First-principles data

orthorhombic Fe1 Gd1 Ni4 [Cmmm, orthorhombic] by r2SCAN meta-GGA -> formation energy -0.27 eV/atom
rhombohedral B2 Fe7 Sc3 [R3̄m, rhombohedral] by r2SCAN meta-GGA -> volume 12.7 Å³/atom